First-principles data

Task: estimate the PBE0-D3(BJ) result for the gas-phase reaction B(NEt2)3 + H2O → B(NEt2)2(OH) + HNEt2 (remark: not checked against measurements; the barrier from the reactants' complex may be much higher).
Answer: single-step enthalpy barrier at 298 K from separated reactants 97.7 kJ/mol and S(TS) − ΣS(separated reactants) at 298 K and 1 bar, one step -150 J/(mol K)

Q: What does PBE0-D3(BJ) give for the gas-phase reaction WCl4 + H2 → WHCl3 + HCl (remark: not checked against measurements; oxidative addition wasn't searched)?
A: The single-step enthalpy barrier at 298 K from separated reactants is 106.8 kJ/mol and the S(TS) − ΣS(separated reactants) at 298 K and 1 bar, one step is -101 J/(mol K).

Task: estimate the PW6B95-D3(BJ)//ωB97X-D3(BJ) result for the gas-phase abstraction AlH(CH3)2 + NH2 → Al(CH3)2 + NH3 (remark: the same calculation in ωB97M-V missed its lab check on activation energies; the saddle lies below the separated products).
Answer: Δ‡H at 298 K (doublet PES, referenced to separated reactants) -102.8 kJ/mol

Task: estimate the CCSD(T)//PBE0-D3(BJ) result for the gas-phase reaction Sb(OMe)3 → SbH(OMe)2 + HCHO (remark: not checked against measurements).
Answer: ΔH‡ (298 K), one step 197.0 kJ/mol

Task: estimate the r2SCAN+rVV10//PBE0-D3(BJ) result for the gas-phase reaction cyclo[C(CH2CH3)CH2CH2CH2CH2CH] → cyclo[C(CH2CH3)CHCH2CH2CHCH] + H2 (remark: the same calculation in ωB97M-V missed its lab check on main-group barriers).
Answer: enthalpy of activation at 298 K for a single step 233.8 kJ/mol

Q: What does PBE0-D3(BJ) give for the gas-phase reaction SiH3N(C(CH3)(NCH(CH3)2))(CH(CH3)2) → CH3CH(CH3)NC(CH3)NC(CH3)CH3 + SiH4 (remark: the same calculation in ωB97M-V missed its lab check on main-group barriers)?
A: The enthalpy of activation at 298 K for a single step is 217.9 kJ/mol and the Eyring activation entropy at 298 K and 1 bar (single step) is -9 J/(mol K).

Task: estimate the r2SCAN-D4//PBE0-D3(BJ) result for the gas-phase reaction InCl2(OEt) → InHCl2 + MeCHO (remark: not checked against measurements).
Answer: ΔH‡ (298 K), one step 106.4 kJ/mol

Task: estimate the r2SCAN-D4//ωB97M-V result for the gas-phase reaction NbH5 + NH3 → NbH4(NH2) + H2 (remark: not checked against measurements; the reactants first form a complex; the barrier from the reactants' complex may be much higher).
Answer: single-step enthalpy barrier at 298 K from separated reactants -64.0 kJ/mol

Task: estimate the PBE0-D3(BJ) result for the gas-phase reaction InH2(OEt) → InH3 + MeCHO (remark: not checked against measurements; the saddle lies below the separated products).
Answer: ΔH‡ (298 K), one step 101.1 kJ/mol and entropy change from reactants to transition state at 298 K and 1 bar, one step -10 J/(mol K)

Q: What does CCSD(T)//ωB97X-D3(BJ) give for the protonolysis reaction SiH(CH3)3(g) + HI(g) → SiI(CH3)3(g) + H2(g) (remark: the same calculation in ωB97M-V missed its lab check on activation energies; its basis overbinds saddles with such heavy atoms, so the barrier is probably too low)?
A: The enthalpy of the singlet transition state relative to the separated reactants at 298 K is 126.4 kJ/mol.

Q: What does r2SCAN-D4//PBE0-D3(BJ) give for the gas-phase reaction AlHMe2 + NH3 → AlHMe(NH2) + CH4 (remark: not checked against measurements; the barrier from the reactants' complex may be much higher)?
A: The single-step enthalpy barrier at 298 K from separated reactants is -4.5 kJ/mol.

Q: What does ωB97M(2)//PBE0-D3(BJ) give for the gas-phase reaction ZrEt4 + H2O → ZrEt3(OH) + C2H6 (remark: not checked against measurements; the reactants first form a complex; the barrier from the reactants' complex may be much higher)?
A: The single-step enthalpy barrier at 298 K from separated reactants is -25.2 kJ/mol.

Q: What does PW6B95-D3(BJ)//ωB97X-D3(BJ) give for the protolysis reaction MoF6(g) + HN(CH3)2(g) → Mo(N(CH3)2)F5(g) + HF(g) (remark: the same calculation in ωB97M-V missed its lab check on activation energies)?
A: The enthalpy of the singlet transition state relative to the separated reactants at 298 K is 44.9 kJ/mol.

Q: What does PW6B95-D3(BJ)//ωB97X-D3(BJ) give for the gas-phase ligand exchange SiF4 + SiH2Cl2 → SiClF3 + SiH2ClF (remark: not checked against measurements)?
A: The enthalpy of the singlet transition state relative to the separated reactants at 298 K is 144.1 kJ/mol.

Q: What does PW6B95-D3(BJ)//ωB97X-D3(BJ) give for Al(C2H5)3 + SiH2Cl2 → Al(C2H5)2Cl + SiH2ClCH2CH3 (gas-phase ligand exchange) (remark: not checked against measurements)?
A: The enthalpy of the singlet transition state relative to the separated reactants at 298 K is 30.4 kJ/mol.

Task: estimate the PBE0-D3(BJ)//ωB97X-D3(BJ) result for the gas-phase oxidative addition RhCl(PF3)2 + HCl → RhHCl2(PF3)2 (remark: the same calculation in ωB97M-V missed its lab check on activation energies).
Answer: enthalpy of the singlet transition state relative to the separated reactants at 298 K -21.8 kJ/mol

Q: What does ωB97M-V//PBE0-D3(BJ) give for the gas-phase reaction Sb(NEtMe)3 → Sb(NHMe)(NEtMe)2 + C2H4 (remark: not checked against measurements)?
A: The ΔH‡ (298 K), one step is 261.7 kJ/mol, the single-step Gibbs free energy barrier at 298 K and 1 bar is 262 kJ/mol, the single-step Gibbs free energy barrier at 500 K and 1 bar is 263 kJ/mol and the single-step Gibbs free energy barrier at 700 K and 1 bar is 263 kJ/mol.

Q: What does PBE0-D3(BJ)//ωB97X-D3(BJ) (ωB97X-V for some structures) give for gas-phase H2O activation by Ru(C6H6) through oxidative addition to yield RuH(C6H6)(OH) (remark: the same calculation in ωB97M-V missed its lab check on activation energies)?
A: The 298 K activation enthalpy for the triplet channel measured from the separated-reactant asymptote is 35.5 kJ/mol.

Task: estimate the ωB97M-V//PBE0-D3(BJ) result for the gas-phase reaction Al(CH3CH(CH2)CH3)2(N(CH3)2) → AlH(CH3CH(CH2)CH3)(N(CH3)2) + CH3C(CH2)CH3 (remark: this method missed its lab check on main-group barriers).
Answer: enthalpy of activation at 298 K for a single step 134.5 kJ/mol

Task: estimate the CCSD(T)//PBE0-D3(BJ) result for the gas-phase reaction Ag(NEt2) → AgH + EtN=CHMe (remark: not checked against measurements).
Answer: ΔH‡ (298 K), one step 154.2 kJ/mol

Q: What does r2SCAN-D4//ωB97X-D3(BJ) give for the protonolysis reaction MoF6(g) + CH3OH(g) → Mo(CH3O)F5(g) + HF(g) (remark: the same calculation in ωB97M-V missed its lab check on activation energies)?
A: The enthalpy of the singlet transition state relative to the separated reactants at 298 K is 27.2 kJ/mol.

Q: What does PBE0-D3(BJ) give for the gas-phase reaction WHF3 → WF2 + HF (remark: not checked against measurements)?
A: The ΔH‡ (298 K), one step is 274.8 kJ/mol and the entropy change from reactants to transition state at 298 K and 1 bar, one step is 3 J/(mol K).

Q: What does ωB97M-V//PBE0-D3(BJ) give for the gas-phase reaction AlMe2(OiPr) + HF → AlMeF(OiPr) + CH4 (remark: not checked against measurements; the reactants first form a complex; the barrier from the reactants' complex may be much higher)?
A: The single-step enthalpy barrier at 298 K from separated reactants is -20.2 kJ/mol, the GTS − ΣG(separated reactants) at 298 K and 1 bar, one step is 24 kJ/mol, the GTS − ΣG(separated reactants) at 500 K and 1 bar, one step is 54 kJ/mol and the GTS − ΣG(separated reactants) at 700 K and 1 bar, one step is 84 kJ/mol.

Task: estimate the r2SCAN-D4//ωB97X-D3(BJ) result for the gas-phase addition CrO2Cl2 + CH3OH → CrO(CH3O)(OH)Cl2 (remark: not checked against measurements).
Answer: enthalpy of the singlet transition state relative to the separated reactants at 298 K 95.6 kJ/mol

Q: What does ωB97M(2)//PBE0-D3(BJ) give for the gas-phase reaction HfF4 + H2S → HfF3(SH) + HF (remark: not checked against measurements; the saddle lies below the separated products; the barrier from the reactants' complex may be much higher)?
A: The single-step enthalpy barrier at 298 K from separated reactants is 52.1 kJ/mol.

Task: estimate the ωB97M-V//PBE0-D3(BJ) result for the gas-phase reaction SiH3(NMe2) + HF → SiH3F + HNMe2 (remark: not checked against measurements; the barrier from the reactants' complex may be much higher).
Answer: single-step enthalpy barrier at 298 K from separated reactants 2.8 kJ/mol, GTS − ΣG(separated reactants) at 298 K and 1 bar, one step 49 kJ/mol, GTS − ΣG(separated reactants) at 500 K and 1 bar, one step 81 kJ/mol and GTS − ΣG(separated reactants) at 700 K and 1 bar, one step 113 kJ/mol

Q: What does r2SCAN-D4//ωB97X-D3(BJ) give for MoF6 + Al(CH3)3 → Mo(CH3)F5 + Al(CH3)2F (gas-phase ligand exchange) (remark: not checked against measurements)?
A: The enthalpy of the singlet transition state relative to the separated reactants at 298 K is -12.1 kJ/mol.

Task: estimate the r2SCAN-D4//PBE0-D3(BJ) result for the gas-phase reaction ZnH(NiPr2) → ZnH2 + iPrN=CMe2 (remark: not checked against measurements).
Answer: ΔH‡ (298 K), one step 144.9 kJ/mol

Task: estimate the PW6B95-D3(BJ)//ωB97X-D3(BJ) result for the gas-phase reaction Si(CH3)2(N(CH3)2)2 + Si(NH2)(OSiH3)3 → Si(CH3)2(N(CH3)2)(NHSi(OSiH3)3) + HN(CH3)2 (second reactant: a molecular model of an amino group on oxide; surface modeled: silicon oxynitride) (remark: not checked against measurements).
Answer: enthalpy of the singlet transition state relative to the separated reactants at 298 K 100.3 kJ/mol

Q: What does r2SCAN+rVV10//PBE0-D3(BJ) give for the gas-phase reaction BH2N(C(CH3)(NCH(CH3)2))(CH(CH3)2) → CH3CH(CH3)NC(CH3)NC(CH3)CH3 + BH3 (remark: the same calculation in ωB97M-V missed its lab check on main-group barriers; the saddle lies below the separated products)?
A: The enthalpy of activation at 298 K for a single step is 103.1 kJ/mol.

Task: estimate the ωB97M(2)//PBE0-D3(BJ) result for the gas-phase reaction SiH3(hmds) → SiH2 + SiMe3(NHSiMe3) (hmds: bis(trimethylsilyl)amido) (remark: not checked against measurements).
Answer: ΔH‡ (298 K), one step 297.3 kJ/mol

Q: What does PBE0-D3(BJ) give for the gas-phase reaction BiPh3 + HF → BiPh2F + C6H6 (remark: not checked against measurements; the barrier from the reactants' complex may be much higher)?
A: The single-step enthalpy barrier at 298 K from separated reactants is 63.2 kJ/mol and the S(TS) − ΣS(separated reactants) at 298 K and 1 bar, one step is -143 J/(mol K).